Computed values

RbLiMg3O4 [Cm] / r2SCAN / effective mass of electrons 0.39 mₑ
CuInSb [P3m1] / HSE06 / DOS within ~0.2 eV of E_F 0.356 states/eV per atom / average Fermi velocity 12.07 10⁵ m/s
Pt3Pd [I4/mmm], (001)-plane biaxial strain: +3% / HSE06 / average volume per atom 15.1 Å³/atom
TlSnI3 [R-3] / rVV10 (remark: doubtful) / effective mass of electrons 0.53 mₑ